formula & system & method & remark & result \\
\hline
one additional F atom incorporated in an amorphous Ta36Si14N50 matrix & single model, ground-state site, neighbours Ta (2.14 Å), Ta (2.21 Å), N (2.57 Å), ZPE not included & RPBE on rescaled r2SCAN geometries & not checked against measurements; a most stable site has a host atom moved to another place, and a lower one may have been missed; a learned potential made the glass & solution energy E_s per dissolved atom at the energetically preferred site, from F2 gas -3.70 eV \\
one additional Br atom incorporated in an amorphous Ru50Ta50 matrix & in one cell, at the most stable site, with nearby atoms Ru 2.56, Ta 2.60, Ta 2.66, Ta 2.69, Ru 2.80, Ru 2.84, Ta 2.84, Ta 3.06 Å away, without zero-point energy & PBEsol on rescaled r2SCAN geometries & not checked against measurements; a most stable site has a host atom moved to another place, and a lower one may have been missed; a learned potential made the glass & solution energy E_s per dissolved atom at the energetically preferred site, from Br2 gas 1.53 eV \\